DFT results

Calculations on Ni5Cu2Sn in I4/mmm with r2SCAN meta-GGA yield a net spin moment of 0.1 μ_B/atom.
Calculations on Ca6As3O2 in I4/mmm with r2SCAN meta-GGA yield a net spin moment of 0.0 μ_B/atom.
With r2SCAN meta-GGA, we obtain for V10Ge6N in P-31m a net spin moment of 0.0 μ_B/atom.
Calculations on CsKFe4S6 in Amm2 with r2SCAN meta-GGA yield a net spin moment of 0.0 μ_B/atom.
With r2SCAN meta-GGA, we obtain for GdCo2B2C in I4/mmm a net spin moment of 0.0 μ_B/atom.
Calculations on LuRu2 in P6_3/mmc with r2SCAN meta-GGA yield a net spin moment of 0.1 μ_B/atom.
With r2SCAN+U, we obtain for Li4NiFeO6 in C2 a net spin moment of 0.0 μ_B/atom.
With r2SCAN+U, we obtain for PuBrF in P4/nmm a net spin moment of 0.0 μ_B/atom.